Simulation summary

Calculations on CaMg6Ga2 in R-3m with r²SCAN yield an E_form of 0.0 eV atom⁻¹.
With r²SCAN+rVV10, we obtain for Sn2Sb2Te4S in P-3m1 a volume per atom of 31 Å3/atom.
With r²SCAN+rVV10, we obtain for TiRh2Cu in Fm-3m an E_form of -0.6 eV atom⁻¹.
Calculations on LiBiGe3Te5 (11-20) in R3m with r²SCAN yield a surface energy per unit area of 0.3 J/m2.
With DFT-LDA, we obtain for Co as a dilute alloying solute in Ti2InN in P63/mmc an enthalpy of solution of Co of 0.27 eV, a ΔH_sol(Co) at saturation of 0.78 eV and a Co solute misfit volume ΔV of -6.6 Å3.
Calculations on CsBSe3 in P21/c with r²SCAN yield a clamped-ion permittivity ε_∞ computed with the r2SCAN functional of 4.33.
Calculations on the (20-1) surface of Cu2ZrTe3 in C2/m with r²SCAN+rVV10 yield a surface energy per unit area of 0.3 J/m2.
With r²SCAN, we obtain for LiMg2Ag2 (103) in I4/mmm a work function φ of 3.5 eV.
Calculations on interstitial B in Ta6CN2 in P-31m with r²SCAN yield an E_b of one added B atom of -0.08 eV, a ΔV on adding one B atom of 6.3 Å3 and a change in the cell's net magnetic moment due to a single boron interstitial of 0.00 μB.
With r²SCAN, we obtain for a neutral vacancy on the O sublattice (V_O) in stronalsite (Na2SrAl4Si4O16) a change in net spin moment caused by a single vacancy of 0.00 μB.
With r²SCAN, we obtain for Co8Ir (411) in I4/mmm a surface energy per unit area of 2.5 J/m2.
With r²SCAN, we obtain for Zr5Sn3O (0001) in P63/mcm a surface energy per unit area of 1.4 J/m2.